* second transition state in the aqueous cleavage of the Si-Sb bond of Si(OH)3-SbH2 (a cluster model of antimony-doped silicon) by HF, 3 further explicit waters, etchant at 1 mol/L, associative path; at this point: Si-Sb breaks: B3LYP-D4/C-PCM Si-Sb bond distance (bond to the leaving group) 3.212 Å, magnitude of the imaginary frequency ν‡ 90 cm^-1